According to r²SCAN+rVV10, a C atom (bonded to 2 H, N and C) of intact adsorbed EtNH2 on a-Al2O3 functionalized with OH at 7.2 groups/nm² (coverage 0.90 × 10¹⁴ cm⁻²) (remark: one small patch, and a learned potential made the glass; the surface is metastable, as it has a lower form) has a carbon–hydrogen bond length of 1.09 Å, a carbon–nitrogen bond length of 1.49 Å, an interatomic distance between bonded C atoms of 1.52 Å and a z coordinate relative to the highest non-hydrogen atom of the slab without adsorbate of 0.6 Å.
At the transition-state theory on r²SCAN+rVV10 level, a single Ti adatom at a type-A step edge (square microfacet) of Os(0001) (remark: this method missed its lab check on barriers; the program warned about an electronic state; the prefactor is assumed, and may be tenfold off) shows a step-down rate per path via exchange with a step-edge atom at 25 °C of 2.1e-05 s⁻¹, a step-down rate per path via exchange with a step-edge atom at 100 °C of 0.061 s⁻¹, a step-down rate per path via exchange with a step-edge atom at 250 °C of 550 s⁻¹ and a step-down rate per path via exchange with a step-edge atom at 400 °C of 86000 s⁻¹.
According to PBE0-D3(BJ) on r²SCAN+rVV10 geometries, the reaction Al-N + HCl → Al-Cl + H-N of one molecule with one Al-N bond in amorphous Al3O3N network (at one 1.97 Å bond picked for a low transition state and for a low product, with the attacked Al bonded to 2 O and 2 N, and the leaving N to 4 Al at angles of 106°, 113° and 117° to the bond) (remark: the same calculation in r2SCAN+rVV10 missed its lab check on reaction energies; a learned potential made the glass; other bonds change too; the search is unsure in glasses with a metal; the molecule falls apart with no barrier; includes a lasting rearrangement of the glass) has a net reaction energy E_rxn (reference: molecule in vacuum and empty glass matrix, negative values favorable) of -0.38 eV.
At the LAK on r²SCAN geometries level, an In atom (neighbours O at 2.07, 2.11, 2.12 and 2.29 Å; H at 2.40 Å; nearest metal Zn at 2.90 Å; 1.94 Å from the defect) at an O vacancy with one H 3.5 Å away (charge 0; as H on metal; the missing O was bonded to 2 In, 1 Ga and 1 Zn; the metals nearest to the vacant site are Zn at 1.9 Å, In at 1.9 Å, Zn at 2.7 Å, In at 2.7 Å and In at 3.5 Å) in non-crystalline In–Ga–Zn oxide with [In]:[Ga]:[Zn] = 4:1:1 (remark: a learned potential made the glass; it may ionize in a larger cell; this form is never the stable one in HSE06) shows a site-projected s spin magnetisation (PAW sphere) of 0.052 electrons, a np↑ − np↓ within the atomic PAW sphere of 0.047 electrons and a d spin density integrated over the atom's PAW sphere of 0.009 electrons.
At the r²SCAN+SOC level, YCoSi2 [Cmcm, no. 63] (remark: not checked against measurements) shows a Fermi surface area (both spin channels included) of 23.9 Å⁻², a mean Fermi velocity vF of 5.72 ×10⁵ m/s and a DOS at EF of 0.430 states/(eV atom).
At the PBEsol ΔSCF on HSE06 geometries level, an O atom (bonded to 1 H at 1.00 Å, 1 Ga at 1.84 Å and 1 Zn at 2.02 Å; bonded to the added H; 0.7 Å into the amorphous InGa3Zn2O8 from the interface) at N on O's site with added H (charge +4; spin moment 2 μB; 0.4 Å into the amorphous InGa3Zn2O8 from the interface) in a stack of a-Al2O3 on a-InGa3Zn2O8 (remark: atoms' shifts narrowly missed their lab check; one small model of the interface; the mean of any spin-split line; includes a wider rearrangement of the stack; an unsure alignment) shows an O 1s core-level shift relative to the same atom in the defect-free structure of 1.78 eV.
According to HSE06-D3(BJ)//r²SCAN+rVV10, the ligand transfer F* + Ga(CH3)3 → CH3* + GaF(CH3)2, which hands CH3 to a top Zr atom (originally bonded to 6 F) on β-ZrF4(-111) (1.80 nm² cell) (remark: not checked against measurements) has a ΔE_ads before reaction (negative if bound) of -0.65 eV, an overall reaction energy, separated reactants to separated products of 1.10 eV, a reaction energy to the adsorbed products, referenced to the separated reactants, excluding desorption of -0.52 eV and an energy to desorb the gaseous product of 1.61 eV.
According to HSE06+rVV10 on r²SCAN+rVV10 geometries, one Re atom on free-standing graphene with a divacancy whose 4 rim atoms are alternately substituted by N and O (remark: the same calculation in r2SCAN+rVV10 missed its lab check; a lower state that displaces an atom of the sheet isn't counted) has an E_sheet + E_free atom − E_sheet+atom at the most stable site of 3.92 eV and an energy of the lowest-energy site referenced to the adatom on the pristine sheet of -3.91 eV.
At the r2SCAN level, hafnium disilicide [Cmcm, no. 63] (C49 phase (c < a < b setting), (010)[001] shear, remaining stress components relaxed to zero) shows a τ_true at shear strain γ = 1.4% of 1.58 GPa, a τ_true at shear strain γ = 3.5% of 3.94 GPa, a τ_true at shear strain γ = 7% of 7.82 GPa, a τ_true at shear strain γ = 10.5% of 11.4 GPa, a τ_true at shear strain γ = 14% of 14.3 GPa and a τ_true at shear strain γ = 17.5% of 15.5 GPa.
At the r²SCAN+rVV10 level, the reaction O-Al(iBu)2* → O-AlH(iBu)* + Me2C=CH2 (β-hydride elimination; following O-H* + Al(iBu)3 → O-Al(iBu)2* + isobutane; the grafted Al is bonded to one O and one OH of the surface) on low-cristobalite SiO2(101) carrying 4.9 single (Q³) SiOH groups per 100 Å² (periodic cell with a 1.63 nm² cross section) shows a zero-point-energy contribution to the activation barrier of -0.16 eV and a ZPE correction to the reaction energy, to the separated products of -0.21 eV.
According to harmonic transition-state theory on r²SCAN+rVV10//rev-vdW-DF2, the surface step SiI3OCH(CH3)2* → CH3CH(CH3)O* + SiI3* on silicon/titanium-terminated C54-TiSi2(131), cell axes a < b < c (remark: the same calculation in rev-vdW-DF2 missed its lab check on barriers; it probably has a faster way to split) has a log₁₀(k_−1/s⁻¹), reverse step, per site with θ = 1 for each reacting adsorbate, T = 300 °C of -1.2 and a log10 of the reaction probability per gas-surface collision at 300 °C of 0.0.
According to r²SCAN ΔSCF on r²SCAN+rVV10 geometries, a surface O atom (bonded to 3 Hf; 3.2 Å below the adsorbate-free surface's top heavy atom; one of 3 alike) beside intact adsorbed HfCp(NMe2)3 on monoclinic HfO2(-111) fluorinated to 18.3 F atoms/nm² (coverage 0.76 × 10¹⁴ cm⁻²) (remark: its lab check passed, but had no case like this; the surface is metastable, as it has a lower form; a bond of the surface opens) has an O 1s core-level binding energy (CLBE, from the surface's pre-adsorption vacuum level, aligned to one measured peak) of 537.57 eV, an O 1s BE shift from the substrate signal of -0.27 eV, an initial-state term of ΔEB(O 1s) relative to the substrate line of -0.27 eV and a final-state relaxation term in BE(O 1s) − BE(substrate O 1s) of 0.00 eV.
According to PBE0-D3(BJ) on r²SCAN+rVV10 geometries, the reaction Hf-O + CH3OH → Hf-OCH3 + H-O of one molecule with one Hf-O bond in amorphous HfSiO4 network (at one Hf–O–Hf linkage of 149°, 1.87 Å breaking bond selected for a low-energy final state, target Hf bonded to 6 O, leaving O to 2 Hf) (remark: the same calculation in r2SCAN+rVV10 missed its lab check on reaction energies; a learned potential made the glass; other bonds change too; the search is unsure in glasses with a metal; the attacked bond doesn't fully break) has a net reaction energy E_rxn (reference: molecule in vacuum and empty glass matrix, negative values favorable) of -1.35 eV.
According to harmonic transition-state theory on optB88-vdW//rev-vdW-DF2, the elementary step SiH3N(CH3)2* → N(CH3)2* + SiH3* on the Si-terminated tetragonal WSi2(112) slab bearing 9.6 CO species per nm² (simulation cell of 1.24 nm² in the surface plane) (remark: the same calculation in rev-vdW-DF2 missed its lab check on clean surfaces' barriers; the layer has a lower arrangement that the search missed; the surface itself rearranges; counts from the reactant's rearranged layer; the top may be too high, as its layer is in a higher form than the reactant's; the search may have missed a lower arrangement of the layer; may include a further rebuilding of the surface; the layer is metastable; may be too fast, as any rise to the separated fragments isn't counted) has a log10 of the reactive sticking coefficient at 300 °C, neglecting site blocking by the layer of -11.3.
According to binary-encounter-Bethe (BEB) theory on G0W0 levels//ωB97X-D3(BJ), gaseous GeCl4(py) (name: tetrachloro(pyridine)germanium) (remark: not checked against measurements) has a total electron impact ionisation cross-section at 12 eV of 0.754 Å², a total electron impact ionisation cross-section at 15 eV of 4.45 Å², a total electron impact ionisation cross-section at 20 eV of 11.4 Å², a total electron impact ionisation cross-section at 30 eV of 21.0 Å², a total electron impact ionisation cross-section at 50 eV of 28.7 Å² and a total electron impact ionisation cross-section at 70 eV of 30.0 Å².
At the LDA on r²SCAN+rVV10 geometries level, a shorted capacitor of wurtzite Zn0.67Mg0.33O (0001) between Zr(0001) electrodes (8 cation planes thick, ordered alloy with zigzag chains of the rarer cation, hcp Zr strained to fit the film, single domain) (remark: the same calculation in HSE06 missed its lab check; an interface reacted; carriers spilled into the film in r2SCAN+rVV10, so barriers and fields reflect a pinned band edge, not the interface) shows an electron Schottky barrier height with polarization pointing away from the interface of -0.90 eV, an electron barrier Φe at the interface with positive bound polarization charge of -0.19 eV, a Φp (P pointing away from the interface) of 2.54 eV and a hole SBH at the interface on the head side of the polarization vector of 1.84 eV.
At the HSE06-D3(BJ)//r²SCAN+rVV10 level, the reaction Zr* + 4 F* + 2 H2O(g) → Zr vacancy + ZrF2(OH)2(g) + 2 HF(g) at a top Zr atom (originally bonded to 6 F; already out on the surface, 6.4 Å from its lattice site) on fluorinated (-111) surface of monoclinic ZrO2 with 18.0 F atoms per nm² (for a reconstructed variant of the surface, lateral cell area 1.33 nm²) (remark: r2SCAN+rVV10 missed its lab check on which materials etch; the surface has many rebuilt forms, and lower ones may exist; the surface is metastable, as it has a lower form) shows an overall energy of reaction per atom etched of 3.47 eV.
According to B2GP-PLYP-D3(BJ)//ωB97X-D3(BJ), the gas-phase dissociative ionization e⁻ + TeH(OtBu) → TeH⁺ + OtBu + 2 e⁻ (remark: not checked against measurements) has a thermochemical threshold at 0 K of 11.11 eV.
According to PBE0-D3(BJ)//ωB97X-D3(BJ), the gas-phase dissociative electron attachment e⁻ + Co(EtCp)F → CoF + EtCp⁻ (remark: not checked against measurements; a ground state's spin is unsure) has a thermochemical threshold at 0 K of 1.90 eV.
At the rev-vdW-DF2 level, Al_3 cluster on β-Si3N4(10-10) with 4.5 NH2 and 4.5 NH groups per nm² (lowest-lying isomer found, unreacted with the support) (remark: the same calculation in r2SCAN+rVV10 missed its lab check; may include a change of the surface itself; an atom lies within the surface; the flat form isn't level) shows an energy to remove one atom from the cluster as an isolated adatom of 1.69 eV.
At the HSE06 on r²SCAN geometries level, an O atom (bonded to 3 In and 1 Zn at 2.04 to 2.31 Å) in amorphous In-Ga-Zn oxide (In:Ga:Zn = 5:1:6) (defect-free, quenched sample 6) (remark: such values missed their lab check; a learned potential made the glass) shows an electric quadrupole coupling constant C_Q of the O-17 nucleus of 3.01 MHz.
According to RPBE ΔSCF on r²SCAN+rVV10 geometries, a Cl atom (bonded to 3 Ag of the surface) of the adsorbed product of the step MoCl5 → MoCl4* + Cl* on bare Ag(111) (coverage 0.87 per nm²) (remark: not checked against measurements; may be in another magnetic state; the product may have lower forms) has a Cl 2p3/2 binding energy shift relative to Cl bonded to H in gas-phase HCl (work function of the adsorbate-free surface added) of -6.46 eV.
At the rev-vdW-DF2 level, Al(CH2CHCH2)I* dissociation to AlI* + CH2CHCH2* on Ni2Al3(10-11)-Al (remark: this method puts whole depositions too far uphill) shows a ΔE_rxn (species adsorbed separately) of -0.25 eV.
According to r²SCAN on HSE06 geometries, antisite carbon on the silicon sublattice complexed with antisite carbon on the silicon sublattice (CSi–CSi) in 3C-carborundum [F-43m, no. 216] (3C polytype, charge +1, spin 1/2, about Cs symmetry, nucleus: C with 1 C at 1.53 Å and 3 Si at 1.96 to 1.97 Å, 3.15 Å from the atom with the most spin, mean of 2 alike) has a Voronoi spin population of the atom of 0.026 electrons.